Computed values

We ran DFT (PBEsol) on the (100) surface of HfTiSi2 in Pmn21 (7.4 Å film) and found that its average DOS within approximately ±0.2 eV of the Fermi level is 0.594 states/eV per atom.

We ran r2SCAN meta-GGA on the (010) surface plane of orthorhombic Ti5CN4 in Immm (6.4 Å slab) and found that its E_vac − EF is 3.03 eV.

When the (11-20) surface plane of rhombohedral ordered Mg0.25Zn0.75O in R3m (4.8 Å slab) is calculated with DFT (PBEsol), the mean nearest-neighbour (NN) spacing is 1.883 angstrom, the geometric slab thickness excluding atomic radii is 3.254 angstrom and the shortest interatomic distance is 1.836 angstrom.

When the (311) surface plane of fluorite calcium fluoride (9.7 Å slab) is calculated with DFT (PBEsol) (remark: doubtful: it includes the strain energy of another functional's geometry), the γ_surf is 1.03 J m⁻². Experiment gives CaF2 (Fm-3m) a surface energy of 0.45 J/m² (experimental).